r2SCAN with the coupling to phonons predicts that PdIn$_{2}$Te$_{3}$ in P$\bar{3}$m1, trigonal has a r2SCAN Sommerfeld coefficient of 13.90 mJ/(mol K²).
HSE gives LiCo$_{2}$O$_{4}$ in P2/m, monoclinic a calculated lowest direct bandgap of 2.44 eV and a ρ$_{calc}$ of 4.84 g/cm³.
G0W0 with spin-orbit coupling gives Ca5Sb2O2 in P4/mmm a calculated bandgap of 1.93 eV.
DD-r2SCANH with spin-orbit coupling gives SrCaTe$_{2}$O$_{6}$ in P$\bar{1}$, triclinic a DD-r²SCANH direct–fundamental gap difference E$_{g}$,dir − E$_{g}$ of 0.00 eV.